Calculated properties

Task: estimate the DD-PBE0 on HSE06 geometries result for an yttrium–zirconium defect pair (Y_Hf–Zr_Hf) in hafnium oxide (HfO2) in No. 29 (charge +1, spin 1, about C1 symmetry, nucleus: O with 2 Hf at 2.10 to 2.14 Å, 1 O at 2.31 Å and 1 Y at 2.37 Å, 4.39 Å from the atom with the most spin) (remark: the electron may be partly the host's own).
Answer: isotropic ¹⁷O hyperfine coupling a -24.7 MHz, axial ¹⁷O hyperfine coupling b (A∥ = a + 2b) -44.6 MHz, quadrupole coupling eQVzz/h of ¹⁷O -9.43 MHz and net spin on the atom (in its Voronoi cell) 0.568 electrons